{"compound": "Hf3Ti5N8", "space_group": "R-3m", "system": "O substituting for N (site 3 of 4), 4.17% O", "method": "hybrid DFT (HSE06)", "electronic density of states near the Fermi level (within about 0.4 eV) [states/eV per atom]": 0.292}
{"compound": "AlTiTaO6", "space_group": "P42nm", "system": "neutral Ta-on-Al antisite, 36-atom cell", "method": "DFT-LDA", "remark": "doubtful: the moment doesn't fit the electron count, so bands are partly filled on this k-mesh", "net spin magnetic moment per cell [Bohr magnetons]": 1.836, "maximum local spin moment [Bohr magnetons]": 0.451}